With DFT (PBEsol), we obtain for neutral antisite Zn on the Sn sublattice (ZnSn) in ZnSnN2 (space group #187) (32-atom cell, from the pure elements) an energy of formation of 0.65 eV.
Calculations on neutral antisite Au on the Ag sublattice (AuAg) in K4AgAuSb2 (space group #12) (32-atom cell, from the pure elements) with DFT (PBE) (remark: doubtful) yield an energy of formation of -0.41 eV.
With SevenNet-0 (machine-learned potential), we obtain for a neutral As vacancy defect (VAs) in ordered InAs0.5Sb0.5 (space group #156) (36-atom cell, from the pure elements) an energy of formation of 1.32 eV.
Calculations on a neutral O interstitial in NaZnAs (space group P4/nmm) (24-atom cell, from the pure elements) with rSCAN (remark: doubtful: it includes the strain energy of another functional's geometry) yield an energy of formation of -1.66 eV.
With PET-OMAD-S+D3(BJ) (machine-learned potential), we obtain for a neutral Ag vacancy in BaAg2O2 (space group I41/amd) (30-atom cell, from the pure elements) an energy of formation of 0.62 eV.
Calculations on a neutral H interstitial (H_i) in ordered Sn0.125Si0.875C (space group #6) (32-atom cell, from the pure elements) with DFT (PBE) yield an energy of formation of 2.68 eV.
With rev-vdW-DF2, we obtain for neutral antisite Ge on the Se sublattice (GeSe) (next to 3 Sb) in GeSb2Se4 (space group #160) (28-atom cell, from the pure elements) an energy of formation of 1.08 eV.
Calculations on a neutral Se vacancy defect (VSe) in Tl3AsSe2S (space group #8) (28-atom cell, from the pure elements) with DFT (PBEsol) (remark: doubtful: it includes the strain energy of another functional's geometry) yield an energy of formation of 1.47 eV.
With rev-vdW-DF2, we obtain for a neutral Mo vacancy defect (VMo) (site 1 of 3) in NbMo3S7Se (space group #156) (36-atom cell, from the pure elements) (remark: doubtful: it includes the strain energy of another functional's geometry) an energy of formation of 5.31 eV.
With rev-vdW-DF2, we obtain for a neutral S vacancy (site 1 of 3) in WMoS3Te (space group P3m1) (24-atom cell, from the pure elements) an energy of formation of 3.51 eV.
Calculations on a neutral S vacancy defect (VS) (next to 3 Ti) in TiSnS4 (space group #164) (under -1.2% of biaxial strain in the (0001) plane, 24-atom cell, from the pure elements) with DFT-LDA (remark: doubtful: it includes the strain energy of another functional's geometry) yield an energy of formation of 2.72 eV.
With SevenNet-0 (machine-learned potential), we obtain for a neutral Al vacancy defect (VAl) in AlAs (32-atom cell, Al-rich) an energy of formation of 2.30 eV.
Calculations on neutral antisite Ga on the P sublattice (GaP) (next to 1 Al and 3 Ga) in Al2GaP3 (space group #156) (24-atom cell, from the pure elements) with rSCAN (remark: doubtful: it includes the strain energy of another functional's geometry) yield an energy of formation of 2.76 eV.
Calculations on a neutral S-on-Se antisite (site 3 of 3) in Cd2Zn2SSe3 (space group Pm) (32-atom cell, from the pure elements) with optB88-vdW (remark: doubtful: it includes the strain energy of another functional's geometry) yield an energy of formation of -0.45 eV.
With r2SCAN meta-GGA, we obtain for a neutral Ni vacancy defect (VNi) (6-fold site) in spinel Ni3S4 (28-atom cell, Ni-rich) an energy of formation of 2.75 eV.
Calculations on a neutral Zn vacancy in HgZnTe2 (space group P-4m2) (32-atom cell, from the pure elements) with DFT (PBEsol) yield an energy of formation of 1.86 eV.